DFT results

Q: What does transition-state theory on ωB97M-V//r2SCAN+rVV10 give for the reaction OH* + pyrrole → NC4H4* + H2O on amorphous SiO2 with 4.1 OH per nm² (1.45 nm² cell, gas at 10 Pa) (remark: r2SCAN+rVV10 missed its lab check on sticking probabilities; an approximate top, which may be no true saddle; one patch of a glass that a learned potential made; the adsorbed and transition states count from slightly different forms of the surface; the slab has a lower form)?
A: The Arrhenius activation energy of the reaction from the adsorbed state at 250 °C is 1.68 eV and the lg(k/s⁻¹) for the reaction starting from the adsorbed state, 250 °C is -4.5.

Task: estimate the PBEsol result for polar o-HfO2 with 3.12% of the cations replaced by Sr and 1.56% of the O sites left vacant as compensation ((001) film at -3% biaxial strain, one quasi-random Hf31SrO63 cell, uniform polarization reversal with oxygen crossing the cation planes, through Pbcm) (remark: not checked against measurements).
Answer: ferroelectric switching barrier 122.4 meV per formula unit, energy difference between the reversed and initial states at fixed dopant positions -0.2 meV per formula unit and ferroelectric polarization P_s along c, half of the total reversal 2P_s 64.1 μC/cm²

Q: What does r2SCAN give for the ruthenium–vacancy pair (Ru_{W}–Vac_{W}) in tungsten (W) (in the lowest form on its migration path) (remark: the same calculation in PBEsol missed its lab check)?
A: The lowest eigenvalue of the elastic dipole tensor (positive for lattice expansion) is -15.6 eV, the intermediate eigenvalue of the elastic dipole tensor (positive for lattice expansion) is -15.0 eV and the largest principal value of the elastic dipole tensor (positive for lattice expansion) is -15.0 eV.

Q: What does a mean-field microkinetic model on r2SCAN+rVV10//rev-vdW-DF2 (worse than guessing on published processes) give for thermal ALD of PtSi on Si-terminated PtSi(011) (axes b < a < c) from Pt(CH3)2(cod), then SiH3Cl (doses: 10 Pa for 2 s then 100 Pa for 10 s, with 5 s purges, cod: 1,5-cyclooctadiene) (remark: this model missed its lab check; growth from the precursor alone may be false; the model has no sink for the precursor's carbon, so any that stays limits growth; some by-products' volatility is assumed; saturation is unsure, as dense layers rebuild the surface; no growth of PtSi, with solid SiC favoured; that may be false, as this functional puts deposition too far uphill; not yet steady)?
A: The net Pt GPC at 100 °C is 0.0050 atoms/nm², the net Si GPC at 100 °C is 0.0050 atoms/nm², the net Pt GPC at 200 °C is 0.0074 atoms/nm² and the net Si GPC at 200 °C is 0.0074 atoms/nm².

Q: What does r2SCAN give for a freestanding NW (wire axis ∥ [10-10], D = 0.63 nm) of molybdenum phosphide (MoP) [P-6m2] (12 atoms per repeat, as Mo6P6, 300 K, current along the wire) (remark: not checked against measurements; partly reconstructed from the ideal cut)?
A: The ballistic conductance is 1.96 G₀, the specific ballistic conductance G_b/A is 0.491 ×10¹⁵ S/m², the ballistic G/A as a fraction of the bulk value is 0.827 and the electrical conductivity normalized to the bulk value for the same constant relaxation time is 0.534.

Task: estimate the a mean-field microkinetic model on rev-vdW-DF2 (worse than guessing on published processes) result for thermal ALD of Rh on Rh(111) from [RhCl(CO)2]2, then CH3CH2I, then H2 (doses: 10 Pa for 2 s then 100 Pa for 10 s then 100 Pa for 10 s, with 5 s purges) (remark: this model missed its lab check; the model has no sink for the precursor's carbon, so any that stays limits growth).
Answer: bottom of the ALD process temperature window, scan of 50–400 °C 100 °C

Task: estimate the HSE06 result for an oxygen vacancy defect in hafnium dioxide (HfO2) [Pca21] (charge -1, spin 1/2, on the O site with 4 Hf at a mean 2.18 Å, about C1 symmetry, nucleus: O with 3 Hf at 2.01 to 2.18 Å, 2.18 Å from the atom with the most spin) (remark: the electron may be partly the host's own).
Answer: smallest-magnitude principal value of the ¹⁷O hyperfine tensor -10.0 MHz, intermediate-magnitude principal value of the ¹⁷O hyperfine tensor -10.2 MHz, ¹⁷O HFC principal value A_ii (greatest in magnitude) -21.6 MHz and core contribution to the ¹⁷O Fermi contact term 2.63 MHz

Q: What does HSE06 ΔSCF on r2SCAN geometries give for the nearest metal to an H on metal at an O vacancy holding one H (charge -1; with two electrons trapped on metals) in InGaZnO4 (amorphous, low density, 5.53 g/cm³) (remark: not checked against measurements; a learned potential made the glass; without the cell's charged background, about 0.2 eV higher per unit of positive charge; some sites may ionize in a larger cell; some sites aren't minima in HSE06; some sites include a lasting rearrangement of the glass; most sites are probably less stable than at charge +1)?
A: The mean Ga 2p core-level binding-energy shift over 14 Ga sites (relative to the Ga mean in the defect-free film) is -0.04 eV, the minimum Ga 2p core-level binding-energy shift over 14 Ga sites (relative to the Ga mean in the defect-free film) is -0.47 eV and the E_b(Ga 2p, highest of 14 Ga sites) − E_b(Ga 2p, defect-free film mean) is 0.89 eV.

Task: estimate the r2SCAN on HSE06 geometries result for a vacancy of O in cubic Y2O3 [Ia-3] (charge +1, spin 1/2, about C1 symmetry, nucleus: Y with 5 O at 2.16 to 2.29 Å, 3.71 Å from the atom with the most spin).
Answer: net unpaired spin inside the atomic Voronoi polyhedron 0.124 electrons

Task: estimate the r2SCAN result for wurtzite MgS, 180° domain wall, (21-30) wall plane (an IDB* with a kink every 2½ cells, whose step moves those kinks, at -3% biaxial strain across the polar axis) (remark: not checked against measurements).
Answer: DW energy 121.2 mJ/m², DW migration barrier (whole wall, one step) 94.7 mJ/m² and difference in polarization between the domains on either side of the wall 122.1 μC/cm²

Q: What does r2SCAN+rVV10 give for a T-phase (P42/nmc) Hf0.5Zr0.5O2 (110) film with 6 layers of metal ions and vacuum on both sides (indexed on a 3.6 × 3.6 × 5.2 Å cell, Hf and Zr in alternate planes, with 4 H2O taken up on each face per 26 Å² cell) (remark: not checked against measurements; some molecules are loosely bound and turn easily; sensitive to the arrangement of H; the k-mesh can miss a band edge)?
A: The ionization energy averaged over both surfaces is 6.55 eV, the average electron affinity (EA) of the top and bottom surfaces is 1.75 eV and the computed bandgap (counting any surface states) is 4.8 eV.

Task: estimate the DD-RSH-CAM result for a fluorine dopant on a tellurium site in zinc telluride (ZnTe) (remark: this method missed its lab check).
Answer: upper limit of the stable charge-state range 1 e and lowest stable charge state q -1 e